First-principles data

At the r2SCAN with HSE06 band edges level, interstitial H in Y3CuO6 (P-1) shows an emission width at 300 K (hole capture at charge 0) of 0.54 eV. At the r2SCAN+rVV10 with HSE06 band edges level, Te$_{i}$ in defect chalcopyrite Al$_{2}$CdTe$_{4}$ (remark: further charges may be stable) shows an emission width at 300 K (electron capture at charge +1) of 0.34 eV. According to r2SCAN with HSE06 band edges, V$_{O}$ in α-TeO$_{2}$ (P4$_{1}$2$_{1}$2) (remark: further charges may be stable) has an emission width at 300 K (electron capture at charge +2) of 0.69 eV. According to r2SCAN with HSE06 band edges, F$_{As}$ in zinc-blende GaAs (F$\bar{4}$3m) has an emission width at 300 K (electron capture at charge +2) of 0.31 eV.